Simulation summary

PET-MAD-S 1.6 (machine-learned potential) run on HfPt4S2Se8, Sb substituting for Se (site 6 of 8) in a sheet, 1 in 16 (remark: doubtful: the cells may differ in a second way, such as a distortion that only some of them made, so their differences needn't come from the stated change) finished: energy of substitution = 0.41 eV
r2SCAN meta-GGA run on GaNb6Ti in Amm2, zirconium substitutional on titanium, 1/4 substitution finished: energy of substitution = 0.18 eV
r2SCAN+rVV10 run on LiScRhSb in F-43m, Ni substituting for Rh, 1 in 8 finished: energy of substitution = 1.87 eV
DFT (PBEsol) run on titanium(IV) oxide-II in Pbcn, potassium substitutional on titanium, 1/8 substitution (remark: doubtful) finished: energy of substitution = 11.21 eV
AM05 run on Nb2Ni in I4/mcm, zirconium substitutional on niobium, 1/16 substitution (remark: doubtful: it includes the strain energy of another functional's geometry) finished: energy of substitution = -0.17 eV
optB88-vdW run on Pt3Se8Sn in C2/m, antimony substitutional on platinum (site 1 of 2), 1/6 substitution finished: energy of substitution = 1.02 eV
PET-MAD-S 1.6 (machine-learned potential) run on B11 TiAg in P4/nmm, Au substituting for Ti, 1 in 16 finished: energy of substitution = -0.10 eV
SG4 run on CuZn2GaTe4 in I-42m, As substituting for Te, 1 in 20 (remark: doubtful: it includes the strain energy of another functional's geometry) finished: energy of substitution = 0.70 eV